DFT results

[rev-vdW-DF2] GeH4 on Ru(0001) with one hcp-hollow O per four surface Ru atoms in a (2×2) arrangement, coverage 0.99 per nm², reacted: split into GeH3 (on Ru) and H (on Ru), 1 Ge-H bond opened: shortest bond from adsorbate Ge to surface Ru = 2.52 Å